Crystal; Space group; Case; Theory; Remark; Work function [eV]; measured
(101)-oriented tetragonal AuAg₂S₂ surface; I4/mmm; 7.2 Å thin film; DFT-PBEsol; -; 5.47; -
(101̄0)-oriented hexagonal Y₂PdAs₂ surface; P6₃mc; 7.4 Å thin film; DFT-HSE06; -; 3.65; -
(001)-oriented orthorhombic ZrPdIn₂ surface; Cmcm; 3.5 Å thin film; DFT-HSE06; -; 3.98; -
PdSnSe₂; -; slab model of the (112̄0) surface, roughly 8 angstroms thick, using the ordered phase's crystallographic axes, outermost tin atoms replaced by iron; DFT-PBEsol; -; 5.16; -
(010)-oriented monoclinic Hf₂CoAu surface; P2₁/m; 8.3 Å thin film; DFT-HSE06; -; 3.96; -
(110)-oriented Heusler MnFe₂Al surface; -; 6.0 Å thin film; r²SCAN+rVV10; "not the ground state; doubtful"; 4.79; -
MgLaPd₂Ge₂; -; slab model of the (101̄0) surface, roughly 8 angstroms thick, using the ordered phase's crystallographic axes, outermost palladium atoms replaced by platinum; DFT-r2SCAN; doubtful; 3.65; -
(100)-oriented tetragonal Y₃Te₂Se surface; I4/mmm; 8.4 Å thin film; GAM; -; 3.20; -
V2Au; C2/m; (001) surface, 17.7 Å film; GAM; -; 4.44; -
(101̄0)-oriented trigonal Ti₆NO surface; P3̄1c; 8.9 Å thin film; r²SCAN+D3(BJ); -; 3.18; -
Pt2Zn4AlSi; P-6m2; (11-20) surface, 4.2 Å film; DFT-r2SCAN; -; 4.57; -
Sr4RhAg2; C2/m; (110) surface, 13.2 Å film; DFT-HSE06; -; 2.61; -
(100)-oriented monoclinic Fe₁₃Si₂ surface; C2/m; 11.3 Å thin film; TASK; doubtful; 3.98; -
(110)-oriented tetragonal Ca₅Zn₄Ge surface; P4/mmm; 7.6 Å thin film; DFT (LDA); -; 2.27; -
CoNiCu3; R3m; (11-20) surface, 7.4 Å film; AM05; -; 4.17; -
HfMo2N3; P6322; (10-10) surface, 8.7 Å film; DFT-HSE06; doubtful: the differences between the cells may be largely numerical noise or rounding; 3.22; -
(001)-oriented monoclinic LaZnGa₃ surface; P2₁/m; 22.8 Å thin film; BEEF-vdW; -; 4.56; -
MgZnBi; -; neutral Mg on the Zn site (Mg_Zn) in a sheet, calculated in a cell of 24 atoms; DFT (LDA); doubtful; 4.06; -
(100)-oriented tetragonal RbK₂PtO₄ surface; I4̄m2; 9.5 Å thin film; DFT-r2SCAN; -; 4.55; -
(112̄0)-oriented rhombohedral CrB₂ surface; R3̄m; 7.2 Å thin film; DFT-r2SCAN; -; 5.18; CrB2 (P6/mmm): work function 3.2 eV (298 K)
(100)-oriented tetragonal MgIr₈ surface; I4/mmm; 8.2 Å thin film; r²SCAN+D3(BJ); -; 4.83; -
Hf3Si2; P4/mbm; (101) surface, 8.0 Å film; DFT-HSE06; -; 3.76; -
(112̄0)-oriented hexagonal Zr₄ZnGaC₂ surface; P6̄m2; 6.6 Å thin film; DFT-HSE06; -; 2.88; -
WAlO4; Cmmm; (010) surface, 6.6 Å film; DFT (LDA); -; 5.66; -
Pt5Ge2; C2/c; (001) surface, 11.1 Å film; DFT-PBEsol; -; 4.94; -
(100)-oriented tetragonal Mg₆AgAl surface; I4/mmm; 11.2 Å thin film; HSEsol; -; 3.72; -
Zr₂VTe₆; -; free-standing 2D crystal; DFT-r2SCAN; doubtful; 5.37; -
(101)-oriented tetragonal WCo₃Al₂ surface; P4/mmm; 5.3 Å thin film; DFT-PBEsol; -; 4.20; -
(110)-oriented tetragonal Rh₂AgSi surface; P4/mmm; 6.1 Å thin film; DFT-PBEsol; -; 5.01; -
(112̄0)-oriented trigonal HfZr₃Sb₂P₂ surface; P3m1; 5.7 Å thin film; DFT-PBEsol; -; 4.15; -
Sc6Rh5Ge; Immm; (001) surface, 20.5 Å film; DFT (LDA); -; 3.45; -
(101)-oriented tetragonal Sc₅Ru₄In surface; P4/mmm; 12.6 Å thin film; r²SCAN+rVV10; -; 3.73; -